First-principles data

1. cubic Y$_{2}$O$_{3}$ (Ia-3), complex formed by Zr on the Y site and Ge on the Y site, charge +1, spin 1/2, on the Y site with 6 O at a mean 2.28 Å and the Y site with 6 O at a mean 2.28 Å, about C1 symmetry, nucleus: Zr with 6 O at 2.00 to 2.21 Å, part of the defect, 3.87 Å from the atom with the most spin: HSE06 hybrid DFT (remark: this charge is never the stable one; the isotropic part is numerically unsure by about 3 MHz; the isotropic part lacks core polarization) ⁹¹Zr isotropic hyperfine coupling constant 1.46 MHz
2. ZrHfO$_{4}$ (Pc), complex formed by an O monovacancy and Y on the Zr site, polar orthorhombic phase, Hf and Zr in alternate (001) planes, charge +2, spin 1/2, on the O site with 1 Hf and 2 Zr at a mean 2.11 Å, about C1 symmetry, nucleus: Zr with 7 O at 2.02 to 2.27 Å, 3.07 Å from the atom with the most spin: DD-PBE0 on HSE06 geometries (remark: the isotropic part is numerically unsure by about 3 MHz; the isotropic part lacks core polarization) ⁹¹Zr isotropic hyperfine coupling constant 3.51 MHz
3. monoclinic ZrO2 (P21/c), Ru on Zr's site, charge +1, spin 3/2, about C1 symmetry, nucleus: Zr with 7 O at 2.04 to 2.25 Å, 3.2 Å from the atom with the most spin: DD-PBE0 on HSE06 geometries (remark: hardly checked against measurements for such a metal; the isotropic part is numerically unsure by about 3 MHz; the isotropic part lacks core polarization) ⁹¹Zr isotropic hyperfine coupling constant -7.28 MHz
4. monoclinic HfO$_{2}$ (P2$_{1}$/c), complex formed by Zr on the Hf site and In on the Hf site, charge +1, spin 1, about C1 symmetry, nucleus: Zr with 7 O at 2.04 to 2.22 Å, part of the defect, 2.15 Å from the atom with the most spin: r2SCAN on HSE06 geometries (remark: the isotropic part is numerically unsure by about 3 MHz; the isotropic part lacks core polarization; in a test radical the isotropic part was over 25% off the all-electron value) ⁹¹Zr isotropic hyperfine coupling constant 4.83 MHz
5. β-Ga$_{2}$O$_{3}$, complex formed by Zr on the Ga site and Ca on the Ga site, charge +1, spin 1/2, on the Ga site with 6 O at a mean 2.00 Å and the Ga site with 6 O at a mean 2.00 Å, about C1 symmetry, nucleus: Zr with 6 O at 1.96 to 2.18 Å, part of the defect, 5.15 Å from the atom with the most spin: r2SCAN on HSE06 geometries (remark: the isotropic part is numerically unsure by about 3 MHz; the isotropic part lacks core polarization; in a test radical the isotropic part was over 25% off the all-electron value) ⁹¹Zr isotropic hyperfine coupling constant 0.12 MHz
6. α-Al2O3 (R-3c), Si on Al's site next to Zr on Al's site, charge -1, spin 1/2, about C1 symmetry, nucleus: Zr with 6 O at 2.10 to 2.23 Å, part of the defect and with the most spin: PBEsol on HSE06 geometries (remark: hardly checked against measurements for such a metal; this charge is never the stable one; much of the isotropic part may be the PAW potential's error; the isotropic part is numerically unsure by about 3 MHz; the orbital term is left out, and may be large; the isotropic part lacks core polarization) ⁹¹Zr isotropic hyperfine coupling constant 71.4 MHz
7. zircon-type ZrSiO$_{4}$, O monovacancy, charge +1, spin 1/2, about Cs symmetry, nucleus: Zr with 7 O at 2.03 to 2.27 Å, 3.78 Å from the atom with the most spin: HSE06 hybrid DFT (remark: this charge is never the stable one; the isotropic part is numerically unsure by about 3 MHz; the isotropic part lacks core polarization) ⁹¹Zr isotropic hyperfine coupling constant -9.82 MHz